Task: estimate the r²SCAN+rVV10 result for a free-standing (110) slab of tetragonal (P42/nmc) HfO$_{2}$ with 6 cation layers (planes indexed in a 3.6 Å × 3.6 Å × 5.2 Å cell, peroxide-type O adatom coverage of 1 per 26 Å² cell on each face) (remark: not checked against measurements; it may have no barrier to the lower form; the bare film was held to its symmetry; only metastable).
Answer: energy to add oxygen from O$_{2}$ to the adsorbate-free film as peroxide, per added atom (negative if downhill) -0.248 eV and ionisation energy minus that of the adsorbate-free film (taken from the bulk valence band edge, mean of both sides) -0.30 eV

Task: estimate the r²SCAN+rVV10 result for a free-standing (112) slab of tetragonal (P42/nmc) Hf$_{0.5}$Zr$_{0.5}$O$_{2}$ with 8 cation layers (indexed on a 3.6 × 3.6 × 5.2 Å cell, Hf and Zr in alternate planes, with 1 × (3 O replaced by 2 N) on each face per 37 Å² cell) (remark: not checked against measurements; it may have no barrier to the lower form; rough, as the bare film leaves this phase; only metastable).
Answer: total energy change from the clean film per replacement of 3 O by 2 N, with NH$_{3}$ uptake and H$_{2}$O release (exothermic if negative) 4.906 eV

Q: What does r²SCAN on r²SCAN+rVV10 geometries give for a free-standing (011) film of 6 cation layers cut from polar orthorhombic (Pca21) ZrO2 (polar axis c, with 1 × (F⁻ added on the positive face and O replaced by F on the negative face) per 38 Å² cell) (remark: not checked against measurements; rough, as the bare film leaves this phase)?
A: The reaction energy per pair of surface charges added to the bare film, consuming HF and releasing H$_{2}$O (negative = favorable) is -1.671 eV.